Simulation summary

compound & functional & remark & calculated E$_{g}$ (without band tails) [eV] \\
\hline
glassy GeSbSeS (atomic ratio Ge:Sb:Se:S = 12:14:59.2:14.8) & HSE06 & a learned potential made the glass & 2.302 \\
amorphous Sb25Ge10Se51.4S13.7 & r2SCAN+D3 & a learned potential made the glass & 1.766 \\
glassy GeSbSe (atomic ratio Ge:Sb:Se = 9:15:76) & HSE06 & a learned potential made the glass & 2.192 \\
glassy AsSbSe (atomic ratio As:Sb:Se = 12:23:65) & HSE06 & a learned potential made the glass; the network and its density may be an artifact of the potential & 2.049 \\